Computed values

orthorhombic GeSiO4 in Cmmm, uniaxial strain ε = -2% along [100] | PBEsol | total energy per atom referenced to zero strain 5.872 meV per atom | applied uniaxial stress (σ > 0 for tension) -10.62 GPa
trigonal Mg2STe in P3m1 | PET-OMat-S (machine-learned potential) (remark: without LO-TO splitting) | highest-frequency Γ mode without LO–TO splitting 333 cm⁻¹
rhombohedral Li2ZrSeO6 in R3 | PET-OMat-S+D3(BJ) (machine-learned potential) | V/N 10.0 A^3/atom
trigonal Nb2WReS8 (niobium tungsten rhenium sulfide) in P3m1 | PBE+D3(BJ) | magnetization M 0.04 Bohr magnetons per atom